First-principles data

Hf3NbRu2Zn2 [I4mm] | LDA (remark: doubtful: it includes the strain energy of another functional's geometry) | mixing energy relative to Hf2RuZn and Nb2RuZn in the P4/mmm structure 21.78 meV/atom
HfNb3Ru2Zn2 [I4mm] | PET-OMAD-S (machine-learned potential) (remark: doubtful: the cell and its end members may not have kept one structure) | mixing energy relative to Hf2RuZn and Nb2RuZn in the P4/mmm structure 35.93 meV/atom